{"formula": "hydroxylated m-ZrO2(001) (7.5 bridging OH nm⁻²)", "case": "reaction O-H* + TaCl5 → O-TaCl4* + HCl (first ligand exchange), 1.07 nm² cell", "xc": "HSE06-D3(BJ)//r²SCAN+rVV10", "remark": "not checked against measurements", "reactant Ead (negative for exothermic adsorption) [eV]": -2.63, "energy of reaction ΔEr (reactants and products both separated) [eV]": -1.10, "energy of the separated products relative to the separated reactants for the best site identified [eV]": -2.31, "ΔE_rxn from separated reactants to products still adsorbed on the surface [eV]": -1.48, "volatile by-product desorption energy [eV]": 0.38}
{"formula": "otherwise H-passivated Ge(110) surface", "case": "reaction SbCl3(g) → SbCl2* + Cl* (dissociative adsorption) at two bonded surface atoms (bare Ge and bare Ge), 1.36 nm² cell", "xc": "RPBE//r²SCAN+rVV10", "remark": "not checked against measurements", "pre-reaction adsorption energy, negative when bound [eV]": 0.29, "energy of the product relative to the separated reactants [eV]": -0.78}
{"formula": "amorphous SiO2 with 1.4 free OH per nm²", "case": "etch step (*O)2Si(OH)2 + H2O(g) → (*O)Si(OH)3 + *OH (H2O breaking the Si-O back bond, with a neighbouring group of the surface as the proton's relay; once the site has reacted with 1 H2O), at the Si that starts bonded to O at 1.61, O at 1.62, O at 1.63 and O at 1.63 Å, whose 1.63 Å bond breaks, 1.45 nm² cell", "xc": "r²SCAN+rVV10", "remark": "not checked against measurements; one patch of a glass that a learned potential made; one site of one small amorphous model; the surface is metastable, as it has a lower form", "initial-state adsorption energy Ead (negative for binding) [eV]": -0.63, "E(product) − E(separated reactants) [eV]": -0.23, "energy change on forming the product from the separated reactants at the most favourable site identified [eV]": -0.42}
{"formula": "β-phase Si3N4 (0001) surface functionalized with NH2 at 6.0 groups/nm² and NH at 6.0 groups/nm²", "case": "etch step (*N)SiF3 + H2S(g) → *NH + SiF3(SH)(g) (H2S breaking the last Si-N back bond; once the site has reacted with 2 HF; the site also has a dative bond), 1.50 nm² cell", "xc": "r²SCAN+rVV10", "remark": "not checked against measurements; the reference surface relaxed to a lower form", "initial-state adsorption energy Ead (negative for binding) [eV]": -0.37}
{"formula": "F-terminated Si0.5Ge0.5(100)-(2×1) with one F per dimer atom", "case": "etch step (*Ge)(*Si)GeF2 + HF(g) → (*Si)GeF3 + *GeH (HF breaking the Ge-Ge back bond; once the site has reacted with 1 F2), at the Ge that starts bonded to F at 1.72, F at 1.78, Si at 2.40 and Ge at 2.43 Å, whose 2.43 Å bond breaks, 1.22 nm² cell", "xc": "RPBE//r²SCAN+rVV10", "remark": "not checked against measurements; one random arrangement of the alloy", "initial-state adsorption energy Ead (negative for binding) [eV]": -0.09, "E(product) − E(separated reactants) [eV]": 0.51}
{"formula": "Si(111), with one Cl on each top Si atom", "case": "etch step (*Si)3SiCl + F(g) → Si-F-Si, with the radical bridging the two atoms whose bond has parted (F• breaking the Si-Si back bond), 1.15 nm² cell", "xc": "RPBE//r²SCAN+rVV10", "remark": "not checked against measurements; the gas has taken charge in one state, which semilocal DFT tends to put too low", "binding energy of the reactant on the surface before reaction (negative if bound) [eV]": -0.54}
{"formula": "Al-adatom-stabilized clean AlN(000-1)-(2×2) surface", "case": "reaction SiH2Cl2(g) → SiH2Cl* + Cl* (dissociative adsorption; SiH2Cl goes to the N rest atom and Cl to the Al adatom) at an adatom and the nearest rest atom (bare Al and bare N), 1.00 nm² cell", "xc": "RPBE//r²SCAN+rVV10", "remark": "not checked against measurements", "pre-reaction adsorption energy, negative when bound [eV]": -0.39, "energy of the product relative to the separated reactants [eV]": -3.28}
{"formula": "bare α-Al2O3(0001)", "case": "reaction Si2Cl6 → SiCl3* + SiCl3* (dissociative adsorption; SiCl3 = trichlorosilyl), 1.37 nm² cell", "xc": "RPBE//r²SCAN+rVV10", "remark": "not checked against measurements", "pre-reaction adsorption energy, negative when bound [eV]": 0.32, "energy of the product relative to the separated reactants [eV]": -1.18}